First-principles data

Crystal; Symmetry; System; Functional; Remark; Result
In₂O₃ (amorphous); -; O atom (bonded to 4 In at 2.15 to 2.39 Å), melt-quench model no. 4, without defects; r2SCAN with semicore states; "such values missed their lab check; a learned potential made the glass"; ¹⁷O C_Q 3.27 MHz
decomposition of surface-bound C₂H₄ to surface-bound CH₂CH and hydrogen adatom on Ir(211); -; -; r2SCAN+rVV10//rev-vdW-DF2; the same calculation in rev-vdW-DF2 missed its lab check; "activation barrier relative to the adsorbed reactant 0.19 eV; ETS relative to the gas-phase reactant -2.07 eV"
initially bare Ni(100), after adsorbing 16.7 N per nm²; -; reaction N(g) → N(surface), 0.96 nm² cell; RPBE//r2SCAN+rVV10; "r2SCAN+rVV10 missed its lab check; a rebuilt layer, which a real surface needn't reach; its electronic state is in doubt"; integral reaction energy at this coverage, averaged from zero coverage -4.89 eV
otherwise H-covered Si(110); -; reaction SiH3CH3(g) → SiH2CH3* + H* (dissociative adsorption) at two bonded surface atoms (bare Si and bare Si), 1.25 nm² cell; transition-state theory on r2SCAN+rVV10; this method missed its lab check on barriers; "log10 of the rate in s⁻¹ per unoccupied site for gas-phase reactant at 1 Torr crossing the barrier at 400 °C 2.0; log10 of the rate in s⁻¹ per unoccupied site for gas-phase reactant at 1 Torr crossing the barrier at 600 °C 1.9; log10 of the rate in s⁻¹ per unoccupied site for gas-phase reactant at 1 Torr crossing the barrier at 800 °C 1.9; log10 of the rate in s⁻¹ per unoccupied site for gas-phase reactant at 1 Torr crossing the barrier at 1000 °C 1.9; log10 of the rate constant in s⁻¹ from the adsorbed state at 400 °C 9.6; log10 of the rate constant in s⁻¹ from the adsorbed state at 600 °C 10.2"
the aqueous cleavage of the Si-O bond of Si(OH)3-OH by water; -; 3 further explicit waters, in pure water, associative path; ωB97M-V/SMD//B3LYP-D4; this method missed its lab check; "relative electronic energy of intermediate 3 (adduct, separated reactants as zero) -3.2 kJ mol⁻¹; ΔE_elec of TS4 (Si–O cleavage) vs. separated reactants 1.0 kJ mol⁻¹; electronic energy of the product complex relative to the isolated reactants -42.8 kJ mol⁻¹"
HfZrO4; P21; Cr on Hf's site, an ordered alloy; r2SCAN with HSE06 band edges; this method missed its lab check; "most positive stable charge state 2 e; lowest stable charge state -2 e"
amorphous Si₃N₄ with 4.3×10¹⁴ cm⁻² NH₂ and 4.3×10¹⁴ cm⁻² NH; -; "tetrakis(tert-butoxo)hafnium adsorbed on a full inhibitor layer of acetic acid (bound by AcOH + NH2* → C2H3O2* + NH3; 4.3 per nm²), less one molecule per cell,, at a gas pressure of 10 Pa, in a 1.16 nm² simulation cell"; transition-state theory on optB88-vdW//r2SCAN+rVV10; "not checked against measurements; crowded by its periodic images; one patch of a glass that a learned potential made; the slab has a lower form; with estimated vibrations"; lg θeq for molecular adsorption at 250 °C, with no reactions considered -6.1
Cu3Pt; Pm-3m; slip by 1/2[1-10] on (111), between atomic planes 2.13 Å apart; LDA on r2SCAN geometries; not checked against measurements; "γ_usf with in-plane atomic positions held fixed and relaxation along the plane normal 670 mJ/m²; generalised stacking fault energy at complete slip, with relaxation restricted to the normal direction 78.9 mJ/m²"
C-type Dy₂O₃; -; Cl_O; r2SCAN with HSE06 band edges; "a further charge may be stable; this method missed its lab check"; "most positive stable charge state 1 e; lowest stable charge state 0.00 e"
amorphous indium gallium zinc oxide with an atomic ratio of In:Ga:Zn = 1:3:6; -; "O atom (bonded to 2 Ga and 1 Zn; 2.88 Å from the defect) at an O vacancy holding two H (charge +2; as one H on metal and a hydroxyl; the missing O was bonded to 1 In, 1 Ga and 1 Zn; nearest metals Ga at 2.1 Å, Zn at 2.5 Å, In at 2.7 Å, Zn at 3.3 Å and Ga at 3.5 Å)"; LAK on r2SCAN geometries; "such values missed their lab check; a learned potential made the glass"; ¹⁷O C_Q 4.71 MHz
e + CoF(CO)₃ → CO + CoF(CO)₂+ + 2e (dissociative ionization, gas phase); -; -; PBE0-D3(BJ)//ωB97X-D3(BJ); "not checked against measurements; a ground state's spin is unsure"; thermochemical reaction threshold ΔE(0 K) 9.46 eV
single Zn atom on freestanding GaSe monolayer with one Se vacancy in the top Se layer; -; binding site reached from above, in-plane periodic sheet, 63 atoms per cell excluding the adatom; HSE06+rVV10 on r2SCAN+rVV10 geometries; -; "top filled electronic level, measured from the vacuum level on the side where the atom sits -5.78 eV; lowest unoccupied level relative to vacuum on the atom side -3.83 eV"
pristine (100) surface of TiN; -; "reaction RuO4 → RuO3* + O* at a full inhibitor layer of thiophene (bound by thiophene → C4H3S* + ½ H2; 3.9 per nm²), less one molecule per cell,, at a gas pressure of 10 Pa, in a 1.78 nm² simulation cell"; transition-state theory on optB88-vdW//r2SCAN+rVV10; "not checked against measurements; an unconfirmed saddle; other bonds change too; with estimated vibrations"; log kb (base 10, backward reaction, s⁻¹) at 250 °C 6.8
reaction Rh(cod)(Cp)* → Rh(cod)* + (Cp)* on Rh(111) precovered with 10.2 H per nm²; -; 1.57 nm² cell, cod: 1,5-cyclooctadiene; RPBE//rev-vdW-DF2; "the clean surface's value is doubtful; the saddle is mainly another motion than the bond's breaking"; ETS(covered) − ETS(clean), both relative to the gas phase 0.44 eV
gas-phase dissociative ionization e⁻ + SnEtCl3 → SnEtCl2 + Cl⁺ + 2 e⁻; -; -; B2GP-PLYP-D3(BJ)//ωB97X-D3(BJ); not checked against measurements; thermochemical reaction threshold ΔE(0 K) 16.57 eV
non-crystalline HfO₂ with 6.7 F atoms per square nanometre; -; reaction Hf(acac)* + F* + Hacac(g) → Hf(acac)2* + HF(g) at a top Hf atom (originally bonded to 5 F and 1 O), 1.19 nm² slab cell; RPBE//r2SCAN+rVV10; "not checked against measurements; a state may be metastable; crowded by its periodic images; one patch of a glass that a learned potential made; the surface is metastable, as it has a lower form"; ligand-uptake reaction energy 1.06 eV